DFT results

1. alpha-Al2O3 (space group R-3c), C on O's site next to interstitial Cu, charge -1, atom: C with 4 Al at 1.86 to 1.95 Å and 1 Cu at 1.89 Å, part of the defect: r2SCAN ΔSCF (remark: such values missed their lab check; less sure, as charge may have moved towards the hole) C 1s core-level shift with respect to C_Al in the +1 charge state -12.85 eV, final-state relaxation contribution to the C 1s BE shift (reference: C on the Al sublattice at charge +1) -0.75 eV
2. Ni3Si (space group Pm-3m), dissolved Ga, rich limits set by the pure elements or spontaneous vacancies, ignoring other compounds: optB86b-vdW on r2SCAN geometries (remark: not checked against measurements) activation energy for interstitial diffusion at equilibrium under Ni-rich conditions, referenced to the most stable site 5.27 eV, activation energy for interstitial diffusion at equilibrium under Si-rich conditions, referenced to the most stable site 4.45 eV
3. bare Cu(100), surface Cu atom (bonded to 8 Cu, and to C and Mo of the adsorbate; 0.1 Å above the adsorbate-free surface's top heavy atom; one of 4 alike) beside reacted Mo(CO)6 (split into C5MoO5 (on Cu) and CO (on Cu)), coverage 0.99 per nm²: r2SCAN+rVV10 (remark: other products may be lower) Cu-Cu bond length (min) 2.50 Å, largest bonded Cu–Cu distance 2.57 Å, Cu(surface)-C(adsorbate) bond distance 2.26 Å, Cu(surface)-Mo(adsorbate) bond distance 2.71 Å
4. decomposition of adsorbed SiI2OH to adsorbed SiIOH and adsorbed I on the silicon-terminated (10-11) face of hexagonal MoSi2: RPBE//rev-vdW-DF2 (remark: not checked against measurements; the surface itself rearranges) ΔE of reaction with adsorbates at infinite separation -0.53 eV
5. bixbyite In2O3 (space group Ia-3), defect pair of an Al atom occupying an In lattice site and a Zn atom occupying an In lattice site, charge 0, spin 1/2, on the In site with 6 O at a mean 2.18 Å and the In site with 6 O at a mean 2.19 Å, about C1 symmetry, nucleus: In with 6 O at 2.13 to 2.35 Å, 2.35 Å from the atom with the most spin: r2SCAN on HSE06 geometries (remark: a lower, rearranged state exists; the isotropic part lacks core polarization) isotropic part of the ¹¹⁵In hyperfine interaction -40.4 MHz, axial hyperfine parameter b for indium-115 (with A∥ = a + 2b) -2.21 MHz
6. AlSb (F-43m) with Cd replacing 1.56% of the Al atoms (2.7×10²⁰ cm⁻³), periodic array of neutral dopants, at the undoped r2SCAN+rVV10 lattice: r²SCAN (remark: the same calculation in HSE06 missed its lab check) SOC correction to m*_opt for the undoped host with rigid bands filled to the same hole density 19 %
7. O interstitial in amorphous In-Ga-Zn-O (In:Ga:Zn = 4:2:3), at a site where it rests at charge 0 as a peroxide ion, with O bonded to In at 2.14 Å, In at 2.25 Å, In at 2.34 Å, and O bonded to In at 2.15 Å: HSE06 (remark: a learned potential made the glass; not checked against measurements, and a related check on crystals missed; a single hole may be bound too weakly; one site in one model; includes a lasting rearrangement of the glass) (2-/-) level's depth below the conduction band minimum 1.03 eV, (2-/-) level relative to the valence band maximum 1.17 eV
8. α-cristobalite SiO2(101) with a single-silanol density of 4.9 nm⁻², band of the Si-O stretch of O bonded to Hf and Si (mixed with the Hf-O stretch of O bonded to Hf and Si; one mode per cell) at the reacting site after the step Hf-O-H* + TiCl4 → Hf-O-TiCl3* + HCl (earlier: HfCl4 binds at O-H and loses Cl as HCl, then H2O replaces the grafted group's Cl with OH, releasing HCl (three times)), 1.6 nm² cell: rev-vdW-DF2 (remark: not checked against measurements; the product may have lower forms) IR band intensity per simulation cell (electric field along the surface normal) 300 km/mol
9. fluorinated monoclinic HfO2(001), with 7.6 bridging F per nm², C atom (in C2H5O; bonded to 2 H, O and C) of reacted Si(OEt)4 (split into C6H15O3Si (on Hf and O) and C2H5O (on Hf)), coverage 0.95 per nm²: PBEsol ΔSCF on r2SCAN+rVV10 geometries (remark: not checked against measurements; one of several forms of this termination; the surface is metastable, as it has a lower form; other products may be lower) shift in C 1s binding energy relative to C bonded to 2 H, O and C in gas-phase Si(OEt)4 (TEOS) -0.53 eV
10. a single Bi adatom at an A step (with a square microfacet) of Hf(0001): transition-state theory on RPBE with PBEsol's prefactor (remark: the same calculation in r2SCAN+rVV10 missed its lab check on barriers; the slab's magnetism may be an artefact; only a scale, as the barrier is under 3 kT) terrace hopping rate per path at 250 °C 9e+10 s⁻¹, terrace hopping rate per path at 400 °C 1.5e+11 s⁻¹
11. the reaction AlI3* → AlI2* + I* on Al-terminated Al3Ti(110) precovered with 10.0 Cl per nm², 1.4 nm² cell: rev-vdW-DF2 (remark: this method missed its lab check on clean surfaces' barriers; the layer has a lower arrangement that the search missed; the surface itself rearranges; may include a further rebuilding of the surface) Ea,app (from the gas-phase reactant) 0.48 eV
12. heavily silicon-doped AlAs (F-43m, 1.4×10²¹ dopant atoms/cm³ on 6.25% of the aluminum sites), periodic array of neutral dopants, at the undoped r2SCAN lattice, no spin-orbit coupling: r²SCAN (remark: not checked against measurements) band velocity at EF normalised to the undoped value after correction for band folding by the dopant array 0.88, fraction of spectral weight remaining in the unfolded band at the Fermi surface (FS) 76 %, site-projected band weight on Si (Fermi surface) 15 %, pre-doping band weight on the replaced atom at EF 4.0 %
13. isolated Ru atom adsorbed on the basal plane of single-layer 1T-PtSe2: transition-state theory on r2SCAN+rVV10 (remark: this method missed its lab check on barriers; may depend on the cell and k-mesh; the prefactor is assumed, and may be tenfold off) hopping rate per path in the easiest direction at 25 °C 0.14 s⁻¹, hopping rate per path in the easiest direction at 100 °C 95 s⁻¹, hopping rate per path in the easiest direction at 250 °C 180000 s⁻¹, hopping rate per path in the easiest direction at 400 °C 1.3e+07 s⁻¹
14. glassy InGaZnO4, O atom (bonded to 1 Ga and 2 Zn; to 1 In, 1 Ga and 2 Zn without the defect; 3.21 Å from the defect) at an O vacancy with one H 3.5 Å away (charge -1; as H on metal; the missing O was bonded to 3 In and 1 Zn; the metals nearest to the vacant site are Zn at 1.5 Å, Zn at 1.7 Å, Zn at 1.8 Å, Zn at 2.4 Å and Zn at 3.2 Å): HSE06 on r2SCAN geometries (remark: such values missed their lab check; a learned potential made the glass; metals trap two of the electrons, and in HSE06 such forms are almost never as stable as charge +1; includes a lasting rearrangement of the glass) oxygen-17 quadrupolar coupling C_Q -4.24 MHz
15. CdMg3Te4 (space group P-43m), Cr atom occupying a Cd lattice site, an ordered alloy, with the pure elements as reservoirs: r2SCAN+rVV10 with HSE06 band edges (remark: not checked against measurements) formation energy (EF = Eg/2) 1.22 eV, preferred defect charge q with the electron chemical potential at mid-gap 0.00 e
16. amorphous In-Ga oxide (In:Ga = 1:1), In atom (with a share of the trapped electrons; neighbours O at 2.14, 2.18, 2.20 and 2.51 Å; nearest metal Ga at 2.67 Å; 1.65 Å from the defect) at an O vacancy (charge 0; the missing O was bonded to 1 In and 2 Ga; nearest metals Ga at 1.5 Å, In at 1.6 Å, Ga at 2.6 Å, Ga at 3.3 Å and In at 3.4 Å): HSE06 ΔSCF on r2SCAN geometries (remark: not checked against measurements; a learned potential made the glass) ΔEB(In 3d) with respect to the pristine-film In average -0.06 eV
17. Zr (space group P63/mmc), substitutional Mn: optB86b-vdW on r2SCAN geometries (remark: not checked against measurements) Mn defect formation energy (reference: elemental bulk Mn) 0.70 eV
18. monoclinic ZrO2(-111), initially bare, with O replaced by 2 Cl at 5.3 per nm², recoil ejection of ZrCl3 from the surface, kick along the outward normal to the group ZrCl3 as a whole, which has 3 Zr-Cl bonds to the surface and whose Zr lies 1.59 Å below the highest atom, 1.33 nm² cell at 0 K: r2SCAN molecular dynamics (remark: not checked against measurements; may be off, as the trajectory didn't conserve energy well; the threshold for a recoil of one of its atoms alone could be quite different) threshold recoil energy for ejection of Zr as ZrCl4 2.00 eV
19. α-quartz GeO2, defect pair of a P atom occupying a Ge lattice site and an Y atom occupying a Ge lattice site, charge 0, C1 symmetry, local vibrational mode: the highest of 9, mainly a stretch of O-P: r²SCAN mode kinetic energy fraction on O at 1.49 Å from the defect's P 0.57, fractional contribution of the defect's phosphorus atom to the kinetic energy of the mode 0.39, mode kinetic energy fraction on O at 1.54 Å from the defect's P 0.02, vibration angle of the defect's P atom with respect to the c-axis 73 deg
20. SrTiO3 with an amorphous structure, reaction Ti-O + NH3 → Ti-NH2 + H-O of one molecule with one Ti-O bond, at one 1.92 Å bond picked as typical, with the attacked Ti bonded to 5 O, and the leaving O to 3 Ti and 2 Sr at angles of 84°, 92°, 102° and 114° to the bond: PBE0-D3(BJ) on r2SCAN+rVV10 geometries (remark: not checked against measurements; a learned potential made the glass; other bonds change too; the search is unsure in glasses with a metal) insertion energy of the intact molecule from the gas phase to a site beside the bond in the empty glass 0.81 eV
21. amorphous ternary oxide containing indium and gallium in a mole ratio of 1 to 5, Ga atom (bonded to 5 O; 3.26 Å from the defect) at interstitial H (charge -1; as a hydroxyl; nearest metals Ga at 2.5 Å, In at 2.7 Å, Ga at 2.7 Å, Ga at 2.9 Å and Ga at 2.9 Å): r²SCAN (remark: not checked against measurements; a learned potential made the glass; metals trap two of the electrons, and in HSE06 such forms are almost never as stable as charge +1; without the cell's charged background, about 0.2 eV higher per unit of positive charge; with the core hole its sign may differ) initial-state Ga 1s core-level binding energy shift relative to the Ga average in the defect-free film -0.07 eV, Ga 1s binding energy shift in the initial-state approximation, relative to the same atom without the defect 0.02 eV
22. amorphous ternary oxide containing indium and gallium in a mole ratio of 1 to 2, Ga atom (neighbours O at 1.87, 1.88 and 1.95 Å; H at 2.19 Å; nearest metal Ga at 2.72 Å; 1.77 Å from the defect) with the most spin in its sphere at an O vacancy holding one H (charge 0; as H on metal; the missing O was bonded to 2 In and 2 Ga; nearest metals Ga at 1.8 Å, In at 2.0 Å, In at 2.3 Å, Ga at 2.5 Å and Ga at 3.7 Å): HSE06 on r2SCAN geometries (remark: a learned potential made the glass; it may ionize in a larger cell; this form is never the stable one in HSE06) s-projected atomic spin population (PAW sphere) 0.197 electrons, spin-up minus spin-down p occupancy of the atom's PAW sphere 0.121 electrons, atomic d spin population ρd within the PAW radius 0.005 electrons
23. glassy Ga2O3, O atom (bonded to 3 Ga at 1.82 to 2.00 Å), defect-free, quenched sample 5: r²SCAN (remark: such values missed their lab check; a learned potential made the glass) oxygen-17 quadrupolar coupling C_Q 5.98 MHz, asymmetry parameter of the nuclear quadrupole interaction 0.60
24. otherwise clean InN(10-10) surface, reaction SiH3* → SiH2* + H* (decomposition of an adsorbed fragment; the group's H moves to a surface N atom that is two bonds from its site, and its Si atom bonds to a surface In atom that is three or more bonds from its site) at two bonded surface atoms (In-H and N-SiH3), 1.61 nm² cell: r2SCAN+rVV10 (remark: not checked against measurements; other bonds change too; the product isn't quite the equation's) reaction energy 0.31 eV